DFT results

We ran DFT (r2SCAN) on an O atom (bonded to 2 In and 1 Ga; 3.77 Å from the defect) at an O vacancy with one H 2.6 Å away (charge -1; as H on metal; the missing O was bonded to 2 In and 2 Zn; the metals nearest to the vacant site are In at 1.6 Å, In at 1.9 Å, Zn at 2.6 Å, Zn at 2.7 Å and Zn at 2.9 Å) in a-InGaZnO (In:Ga:Zn = 5:1:6) (remark: not checked against measurements; a learned potential made the glass; it may ionize in a larger cell; metals trap two of the electrons, and in HSE06 such forms are almost never as stable as charge +1; without the cell's charged background, about 0.2 eV higher per unit of positive charge; with the core hole its sign may differ) and found that its O 1s XPS binding energy shift (initial-state approximation) referenced to the mean of all O sites in the defect-free film is -0.02 eV and its O 1s binding energy shift in the initial-state approximation, relative to the same atom without the defect is -0.07 eV.